Computed values

Sr3PbTe4 in Pmmm, #47; r2SCAN0; computed Eg 3.20 eV
W5TiAl2 in P-4m2, #115; r2SCAN+SOC; computed Eg 0.00 eV
MgHg2Zn2Te5 in I-4m2, #119; vdW-DF-C09; computed Eg 0.45 eV
LiNbO3-type MgTiO3 in R3c, #161; evGW0@PBEsol; computed Eg 6.19 eV [measured: MgTiO3 (R-3): band gap = 3.7 eV (298 K)]
VRuIr2O8 in Immm, #71; SCAN; computed Eg 0.00 eV
BaRh3Ge2 in P6/mmm, #191; HSE; computed Eg 0.00 eV
Mg3Sc2Fe in P4/mmm, #123; GGA-PBEsol; computed Eg 0.00 eV
Nb2C in Pnnm, #58; MS1; computed Eg 0.00 eV [measured: NbC0.5 (alloy, orthorhombic): band gap = 0 eV (a metal, no gap)]
Pb4SSe2Te in R3m, #160, at 6 gigapascals; mBEEF; computed Eg 0.43 eV
MgZnSe2 in P3m1, -1% uniaxial strain along [0001]; HSE; computed Eg 2.78 eV
CoSi2 in I4/mcm, at 1.5 GPa; r²SCAN; computed Eg 0.00 eV
HfPdAgZn in F-43m, #216; r2SCAN+rVV10; computed Eg 0.00 eV